Simulation summary

Be-Ti co-doped wurtzite GaN with 8.33% Be and 8.33% Ti on the cation sites, σ = 0, Ga$_{40}$Be$_{4}$Ti$_{4}$N$_{48}$ SQS (one configuration), homogeneous P reversal, wurtzite → h-BN-like → inverted wurtzite
functional: HSE06 on r2SCAN+rVV10 geometries
calculated band gap (at the transition state): 2.80 eV

In:ZrO$_{2}$ in the antipolar Pbca phase, 6.25 cation% In, with compensating V_O on 1.56% of O sites, lattice-matched to the polar phase's (111) plane under 0% biaxial strain, own minimum-energy orientation, cation disorder from a single Zr$_{30}$In$_{2}$O$_{63}$ SQS
functional: r2SCAN+rVV10
remark: not checked against measurements
calculated band gap (counting any defect levels): 3.83 eV

polar orthorhombic (Pca21) ZrO2, (011) film at -1% biaxial strain, uniform polarization reversal with the polar and spacer layers swapping roles
functional: HSE06 on r2SCAN+rVV10 geometries
calculated band gap (at the transition state): 5.84 eV

K:ZrO$_{2}$ in the antipolar Pbca phase, 6.25 cation% K, with compensating V_O on 4.69% of O sites, zero external stress, random alloy modelled by one Zr$_{30}$K$_{2}$O$_{61}$ SQS
functional: HSE06 on r2SCAN+rVV10 geometries
remark: not checked against measurements
calculated band gap (counting any defect levels): 5.20 eV

Pca2₁ ZrO$_{2}$ with 12.5% Gd on cation sites, compensated by vacancies on 3.12% of O sites, lattice-matched to the polar phase's (001) plane under -2% biaxial strain, own minimum-energy orientation, cation disorder from a single Zr$_{28}$Gd$_{4}$O$_{62}$ SQS
functional: DFT-PBEsol
remark: not checked against measurements; 4f levels left out
calculated band gap (counting any defect levels): 3.52 eV

Sr-Ge co-doped wurtzite AlN with 8.33% Sr and 8.33% Ge on the cation sites, zero external stress, random alloy modelled by one Al$_{40}$Sr$_{4}$Ge$_{4}$N$_{48}$ SQS
functional: HSE06 on r2SCAN+rVV10 geometries
remark: this method missed its lab check
calculated band gap (counting any defect levels): 3.59 eV

rutile cell of 16 TiO$_{2}$ formula units in which 2 In and 1 W occupy Ti sites, lowest-energy configuration found, zero stress, space group P1
functional: HSE06 on r2SCAN+rVV10 geometries
remark: not checked against measurements; the rutile cell can't hold a distortion that may lower it
calculated band gap: 3.38 eV

Mg-Mo co-doped wurtzite GaN with 6.25% Mg and 2.08% Mo on the cation sites, fully relaxed, one Ga$_{44}$Mg$_{3}$MoN$_{48}$ SQS, lowest unconstrained polarization switching pathway found for 48 f.u.
functional: HSE06 on r2SCAN+rVV10 geometries
calculated band gap (at the transition state): 2.07 eV

Pca2₁ ZrO$_{2}$ with 12.5% Ti on the cation sites, uniform switching through the tetragonal structure, (111) film, ε$_{biax}$ = -2%, one quasirandom Zr$_{28}$Ti$_{4}$O$_{64}$ cell
functional: HSE06 on r2SCAN+rVV10 geometries
remark: the tetragonal structure is distorted
calculated band gap (at the transition state): 4.86 eV

monoclinic (P21/c) Hf0.75Zr0.25O2 with Si on 3.12% of the cation sites, stress-free, one quasi-random Hf23Zr8SiO64 cell
functional: HSE06 on r2SCAN+rVV10 geometries
remark: not checked against measurements
calculated band gap (counting any defect levels): 5.50 eV

calcium and tungsten co-doped HfO$_{2}$, antipolar orthorhombic phase (Pbca), at 6.25% and 6.25% of cation sites, respectively, zero external stress, random alloy modelled by one Hf$_{28}$Ca$_{2}$W$_{2}$O$_{64}$ SQS
functional: DFT (LDA)
remark: not checked against measurements
calculated band gap (counting any defect levels): 2.46 eV

wurtzite-type BeO with magnesium substituted on 8.33% of the cation sites, fully relaxed, one Be$_{44}$Mg$_{4}$O$_{48}$ SQS, lowest unconstrained polarization switching pathway found for 48 f.u.
functional: HSE06 on r2SCAN+rVV10 geometries
calculated band gap (at the transition state): 8.37 eV

polar orthorhombic (Pca21) Hf0.5Zr0.5O2 with Ca on 6.25% of the cation sites and compensating vacancies on 3.12% of the O sites, (001) film at 0% biaxial strain, one quasi-random Hf15Zr15Ca2O62 cell, uniform polarization reversal with oxygen crossing the cation planes, through Pbcm
functional: HSE06 on r2SCAN+rVV10 geometries
calculated band gap (at the transition state): 4.94 eV

polar orthorhombic (Pca21) HfO2 with Er on 6.25% of the cation sites and compensating vacancies on 1.56% of the O sites, (111) film at 0% biaxial strain, one quasi-random Hf30Er2O63 cell, uniform polarization reversal with the polar and spacer layers swapping roles
functional: HSE06 on r2SCAN+rVV10 geometries
remark: 4f levels left out
calculated band gap (at the transition state): 5.42 eV

polar orthorhombic (Pca21) Hf0.25Zr0.75O2 with Sr on 3.12% of the cation sites and compensating vacancies on 1.56% of the O sites, stress-free, one quasi-random Zr24Hf7SrO63 cell
functional: HSE06 on r2SCAN+rVV10 geometries
remark: not checked against measurements
calculated band gap (counting any defect levels): 5.09 eV

Al/W co-doped tetragonal HfO$_{2}$ (P42/nmc) with 6.25% Al and 3.12% W on the cation sites, zero external stress, random alloy modelled by one Hf$_{29}$Al$_{2}$WO$_{64}$ SQS
functional: DFT-HSE06
remark: not checked against measurements; the tetragonal cell is distorted, and is tetragonal only on average
calculated band gap (counting any defect levels): 4.28 eV

Gd:HfO$_{2}$ in the antipolar Pbca phase, 6.25 cation% Gd, with compensating V_O on 1.56% of O sites, lattice-matched to the polar phase's (111) plane under +3% biaxial strain, own minimum-energy orientation, cation disorder from a single Hf$_{30}$Gd$_{2}$O$_{63}$ SQS
functional: HSE06 on r2SCAN+rVV10 geometries
remark: not checked against measurements; 4f levels left out
calculated band gap (counting any defect levels): 5.67 eV

ZB GaN containing 8.33% chromium (cation basis), zero external stress, random alloy modelled by one Ga$_{44}$Cr$_{4}$N$_{48}$ SQS
functional: HSE06 on r2SCAN+rVV10 geometries
remark: this method missed its lab check
calculated band gap (counting any defect levels): 1.46 eV

polar orthorhombic HfO$_{2}$ (space group Pca2_1) with 12.5% of the cations replaced by Al and 6.25% by Mo, zero stress, single Hf$_{26}$Al$_{4}$Mo$_{2}$O$_{64}$ SQS, homogeneous polarization switching via the tetragonal phase
functional: HSE06 on r2SCAN+rVV10 geometries
remark: the tetragonal structure is distorted
calculated band gap (at the transition state): 3.30 eV

ZnO with 4.17% cation-site Mn doping in the layered-hexagonal (h-BN-type) phase, layers held planar, zero external stress, random alloy modelled by one Zn$_{46}$Mn$_{2}$O$_{48}$ SQS
functional: HSE06 on r2SCAN+rVV10 geometries
remark: this method missed its lab check; a structure has almost no gap, so the k-mesh may be too coarse
calculated band gap (counting any defect levels): 1.53 eV

Zn-Hf co-doped wurtzite GaN with 8.33% Zn and 8.33% Hf on the cation sites, (0001) film, -2% biaxial strain, Ga$_{40}$Zn$_{4}$Hf$_{4}$N$_{48}$ SQS cell, homogeneous polarization switching via the h-BN-like structure
functional: HSE06 on r2SCAN+rVV10 geometries
calculated band gap (at the transition state): 2.80 eV

layered hexagonal (held flat) Al0.75Sc0.25N with Si on 6.25% of the cation sites and compensating vacancies on 2.08% of the cation sites, clamped to the wurtzite phase's (0001) plane at +2% biaxial strain, one quasi-random Al32Sc12Si3N48 cell
functional: r2SCAN+rVV10
remark: the same calculation in HSE06 missed its lab check
calculated band gap (counting any defect levels): 2.21 eV

rock salt AlN with B on 4.17% of the cation sites and Gd on 4.17% of the cation sites, stress-free, one quasi-random Al44B2Gd2N48 cell
functional: DFT-PBEsol
remark: the same calculation in HSE06 missed its lab check; 4f levels left out
calculated band gap (counting any defect levels): 3.18 eV

Al:HfO$_{2}$ in the antipolar Pbca phase, 12.5 cation% Al, with compensating V_O on 3.12% of O sites, lattice-matched to the polar phase's (111) plane under 0% biaxial strain, own minimum-energy orientation, cation disorder from a single Hf$_{28}$Al$_{4}$O$_{62}$ SQS
functional: HSE06 on r2SCAN+rVV10 geometries
remark: not checked against measurements
calculated band gap (counting any defect levels): 5.61 eV